DFT results

Q: What does DFT (r2SCAN) give for cadmium-doped HfO2 in the polar Pca2_1 phase, Cd on 6.25% of cation sites with compensating V_O on 3.12% of O sites (0 GPa, Hf30Cd2O62 quasirandom supercell, single configuration, single domain, 1-axis on the long axis, 3-axis on the polarization vector as defined from cubic fluorite) (remark: not checked against measurements)?
A: The C11 is 357 GPa, the C22 is 374 GPa, the C33 is 383 GPa, the C23 is 129 GPa, the C13 is 114 GPa and the C12 is 139 GPa.

Q: What does PBEsol on r2SCAN geometries give for Pt diffusion via vacancies in tantalum disilicide (space group #180) (Si-site species + V_Si pair, chemical-potential range cut off by elemental precipitation or spontaneous vacancies, stability against other compounds not imposed) (remark: the same calculation in r2SCAN missed its lab check; diffusion in real samples may be far faster)?
A: The Ea for diffusion, equilibrium cv, Ta-rich is 2.37 eV and the Ea for diffusion, equilibrium cv, Si-rich is 3.24 eV.